formula; space group; case; theory; remark; result; experiment
ZnGePAs; R3m; (0001) biaxial strain, ε = +2%; DFT (LDA); -; "density of states within about 0.2 eV of the Fermi level 0.208 states/eV per atom; mean Fermi velocity 4.439 10⁵ m/s; energy relative to the unstrained cell 8.038 meV/atom; mean in-plane stress, positive in tension 2.987 GPa"; -
Pb2ZrNbO6; P4/mmm; -; DFT-PBEsol; -; density of states within about 0.2 eV of the Fermi level 0.358 states/eV per atom; -
B2 LuAu; Pm-3m; -3% biaxial strain in the (111) plane; DFT-r2SCAN; -; "density of states within about 0.2 eV of the Fermi level 0.458 states/eV per atom; mean Fermi velocity 7.699 10⁵ m/s; energy relative to the unstrained cell 21.95 meV/atom; mean in-plane stress, positive in tension -5.100 GPa"; -
orthorhombic NiGe; Pnma; -; DFT-r2SCAN; -; density of states within about 0.2 eV of the Fermi level 0.302 states/eV per atom; -
GeSiCSn; Cm; (001) biaxial strain, ε = +0.75%; DFT-PBEsol; -; density of states within about 0.2 eV of the Fermi level 0.304 states/eV per atom; -
tungsten tin selenide (WSnSe4); -; ultrathin sheet; DFT-r2SCAN; -; density of states within about 0.2 eV of the Fermi level 0.385 states/eV per atom; -
Re2S3Te; P3m1; on the lattice of W2S3Te; PBE+D3(BJ); -; "density of states within about 0.2 eV of the Fermi level 0.707 states/eV per atom; spin polarisation near the Fermi level 16.72 %; largest spin moment on one atom 0.444 μB"; -
tantalum niobium telluride (Ta2NbTe6); Cm; (100) biaxial strain, ε = +1.5%; PBE+D3(BJ); -; "density of states within about 0.2 eV of the Fermi level 0.390 states/eV per atom; energy relative to the unstrained cell 2.618 meV/atom; mean in-plane stress, positive in tension 1.096 GPa"; -
rock-salt ZnTe; -; -; DFT-PBEsol; -; "density of states within about 0.2 eV of the Fermi level 0.513 states/eV per atom; mean Fermi velocity 6.316 10⁵ m/s"; -
intermetallic FePt; R-3m; -; DFT-r2SCAN; -; "density of states within about 0.2 eV of the Fermi level 0.770 states/eV per atom; mean Fermi velocity 4.632 10⁵ m/s; spin polarisation near the Fermi level -57.58 %; largest spin moment on one atom 3.115 μB"; FePt (chemically ordered): ordered moment = 2.8 μB (for Fe, neutron diffraction)
rock-salt NbC; Fm-3m; +0.8% biaxial strain in the (001) plane; optB88-vdW; -; "density of states within about 0.2 eV of the Fermi level 0.389 states/eV per atom; mean Fermi velocity 7.734 10⁵ m/s; energy relative to the unstrained cell 3.133 meV/atom; mean in-plane stress, positive in tension 5.463 GPa"; -
anti-ThCr2Si2-type Er2BiO2; -; P = 12 GPa; DFT-PBEsol; doubtful; density of states within about 0.2 eV of the Fermi level 2.626 states/eV per atom; -
CsCl-type LiAu; Pm-3m; -; DFT-r2SCAN; -; "density of states within about 0.2 eV of the Fermi level 0.228 states/eV per atom; mean Fermi velocity 11.59 10⁵ m/s"; -
Hf2SSe2Te; P3m1; shear strain of +1.12% between the [11-20] and [0001] directions; r²SCAN+D3(BJ); doubtful; density of states within about 0.2 eV of the Fermi level 0.118 states/eV per atom; -
rutile MoO2; P42/mnm; -; DFT-r2SCAN; -; "density of states within about 0.2 eV of the Fermi level 0.196 states/eV per atom; spin polarisation near the Fermi level 100 %; largest spin moment on one atom 1.190 μB"; -
Al2B2N3Sb; P3m1; P = 10 GPa; DFT-r2SCAN; -; density of states within about 0.2 eV of the Fermi level 0.159 states/eV per atom; -
niobium tungsten carbide (Nb3WC2); Cm; -; DFT-PBE; -; density of states within about 0.2 eV of the Fermi level 0.402 states/eV per atom; -
intermetallic PdIn3; Immm; -; r²SCAN+rVV10; -; density of states within about 0.2 eV of the Fermi level 0.373 states/eV per atom; -
titanium platinum selenide (TiPt2Se6); P-3m1; -; DFT-PBEsol; -; density of states within about 0.2 eV of the Fermi level 0.262 states/eV per atom; -
alpha-Ta2C; -; -; DFT-PBE; -; "density of states within about 0.2 eV of the Fermi level 0.239 states/eV per atom; Drude plasma energy (mean over directions) 3.551 eV; Drude plasma energy (in the basal plane) 3.409 eV; Drude plasma energy (along c) 3.819 eV; resistivity times mean free path, ρλ (mean over directions) 23.03 10⁻¹⁶ Ω m²; resistivity times mean free path, ρλ (in the basal plane) 24.98 10⁻¹⁶ Ω m²"; -
Ge2SbGaTe5; P3m1; (0001) biaxial strain, ε = +0.75%; rev-vdW-DF2; -; density of states within about 0.2 eV of the Fermi level 0.281 states/eV per atom; -
InFeSeTe; P3m1; -; rev-vdW-DF2; -; "density of states within about 0.2 eV of the Fermi level 0.756 states/eV per atom; spin polarisation near the Fermi level -48.90 %; largest spin moment on one atom 2.384 μB"; -
Cu5NiSn2; Pmm2; +0.8% uniaxial strain along [010]; DFT-PBE; -; "density of states within about 0.2 eV of the Fermi level 0.355 states/eV per atom; energy relative to the unstrained cell 0.373 meV/atom; uniaxial stress, positive in tension 1.033 GPa"; -
Pd2Si; P-62m; -3% biaxial strain in the (0001) plane, other dimensions held; DFT-PBEsol; -; density of states within about 0.2 eV of the Fermi level 0.191 states/eV per atom; -